1. NbCl₅ + PH₃ dissociation channel of the isolated NbCl₅(PH₃) molecule: B2GP-PLYP-D3(BJ)//ωB97X-D3(BJ) (remark: not checked against measurements) bond strength (BDE, 0 K) 0.70 eV
2. Si(001)-(2×1):H surface, apart from the reacting sites, reaction Si2H6(g) → SiH3* + SiH3* (dissociative adsorption; SiH3 goes to the As atom and SiH3 to the Si atom) at the two atoms of one dimer (bare Si and bare As), A = 2.36 nm² per surface cell: transition-state theory on HSE06-D3(BJ)//r2SCAN+rVV10 with a ωB97M-V cluster correction (remark: r2SCAN+rVV10 missed its lab check on barriers) common logarithm of the rate constant in s⁻¹ for the adsorbed reactant to cross the barrier at 800 °C 9.8, common logarithm of the rate constant in s⁻¹ for the adsorbed reactant to cross the barrier at 1000 °C 10.3
3. NiSi2 (space group Fm-3m), free-standing 0.62 nm thick (111) film, 6 atomic layers, both faces Si-terminated and cut 0.78 Å above the next Ni layer, with 8 Cl atoms/nm² adsorbed in an ordered layer on the top face, 300 K, current along [10-1]: RPBE on rescaled r2SCAN geometries (remark: not checked against measurements) ballistic conductance per unit width at E − EF = -0.2 eV 6.52 G₀/nm, ballistic conductance per unit width at E − EF = -0.1 eV 6.96 G₀/nm, ballistic conductance per unit width at E − EF = +0.1 eV 3.69 G₀/nm, ballistic conductance per unit width at E − EF = +0.2 eV 3.42 G₀/nm
4. wurtzite AlN with 33.3% Sc on the cation sublattice, the Sc atoms filling neighboring basal planes in turn, variable-cell relaxation to zero stress, Al₃₂Sc₁₆N₄₈ supercell: r2SCAN+rVV10 open-circuit longitudinal sound velocity along the c axis 9.40 km s⁻¹